crystal, symmetry, system, functional, remark, result
ScTa2Ga4, "I4/mmm, tetragonal", -, LDA (VWN), -, density of electronic states g(E) within roughly 0.2 eV on either side of the Fermi level 0.405 states/eV per atom
Ba3LaZn4, "P4/mmm, tetragonal", -, PBEsol+SOC, -, density of electronic states g(E) within roughly 0.2 eV on either side of the Fermi level 0.800 states/eV per atom
Ni6In2SnSb, "Pmm2, orthorhombic", -, r2SCAN meta-GGA, -, density of electronic states g(E) within roughly 0.2 eV on either side of the Fermi level 0.586 states/eV per atom
Ti3VRu2Si4, Amm2, -, vdW-DF, -, density of electronic states g(E) within roughly 0.2 eV on either side of the Fermi level 0.656 states/eV per atom; spin polarisation of the electronic states near the Fermi level 5.94 %; maximum local spin moment 0.899 μB
Hf2Ti2NbN5, R-3m, +2.4% biaxial strain in the (0001) plane, DFT-LDA, -, density of electronic states g(E) within roughly 0.2 eV on either side of the Fermi level 0.374 states/eV per atom
Zr3O, "P6_322, hexagonal", at 20 GPa, r2SCAN meta-GGA, -, density of electronic states g(E) within roughly 0.2 eV on either side of the Fermi level 0.537 states/eV per atom
BaPb5, "P6/mmm, hexagonal", -, r2SCAN+rVV10, -, density of electronic states g(E) within roughly 0.2 eV on either side of the Fermi level 0.459 states/eV per atom
MnCo2Ni, "P4/mmm, tetragonal", -, DFT (PBEsol), not the ground state; doubtful, density of electronic states g(E) within roughly 0.2 eV on either side of the Fermi level 1.684 states/eV per atom; mean Fermi speed 2.574 10⁵ m/s; Voigt–Reuss–Hill shear modulus 150.5 GPa; Hill-averaged Young's modulus 382.4 GPa; elastic tensor component C11 538.8 GPa; elastic tensor component C12 82.17 GPa
SrMnAl6, "P4/mmm, tetragonal", -, SCAN+rVV10, -, density of electronic states g(E) within roughly 0.2 eV on either side of the Fermi level 0.356 states/eV per atom; spin polarisation of the electronic states near the Fermi level -14.66 %; maximum local spin moment 3.125 μB
TaRh6Ga, P4/mmm, -, SCAN, -, density of electronic states g(E) within roughly 0.2 eV on either side of the Fermi level 0.664 states/eV per atom
Sc6MgZnO2, Fm-3m, -, rev-vdW-DF2, -, density of electronic states g(E) within roughly 0.2 eV on either side of the Fermi level 0.479 states/eV per atom
VMoMnGe, "F-43m, cubic", -, SCAN, not the ground state; doubtful, density of electronic states g(E) within roughly 0.2 eV on either side of the Fermi level 0.545 states/eV per atom; mean Fermi speed 2.730 10⁵ m/s; spin polarisation of the electronic states near the Fermi level -94.25 %; maximum local spin moment 2.555 μB